1. S6SeSn4Te (R3m): LAK computed Eg (direct) 0.777 eV
2. CaNb2O6 (C2/m): HSE computed Eg (direct) 5.276 eV
3. Ba4BiCl5 (Immm): vdW-DF-C09 computed Eg (direct) 1.270 eV
4. BGa4P5 (I-4m2): HSE computed Eg (direct) 1.427 eV
5. NaS (R3m): GGA-PBEsol computed Eg (direct) 1.007 eV
6. O3PtSr (Cmcm): HSE computed Eg (direct) 2.764 eV
7. Ca4AsSbO (I4mm), +0.8% biaxial strain in the (100) plane: HSE computed Eg (direct) 2.007 eV, strain energy 1.092 meV per atom, average of the two in-plane principal stresses (tension taken as positive) 0.882 GPa
8. Al2Ga2In3P7 (I-4m2): DD-PBE0+SOC computed Eg (direct) 1.913 eV
9. Al7NP6 (I-4m2): r²SCAN computed Eg (direct) 1.837 eV
10. BrCl2K3 (P-3m1): r²SCAN0 computed Eg (direct) 6.763 eV
11. AsBiCs2Sr2 (P4mm): PBEsol+D3(BJ) computed Eg (direct) 1.034 eV
12. CdMg2Te4Zn (P-4m2): r²SCAN+D3(BJ) computed Eg (direct) 2.015 eV
13. HgOSbSe (C2): HSE computed Eg (direct) 1.865 eV
14. Ge2HfO8Zr (I-4): GGA-PBEsol computed Eg (direct) 4.139 eV
15. Cl6MgRbSb (P312): DD-r²SCANH computed Eg (direct) 5.902 eV
16. α-C3Mg2, shear strain of +2.25% between the [001] and [010] directions: HLE17 computed Eg (direct) 3.110 eV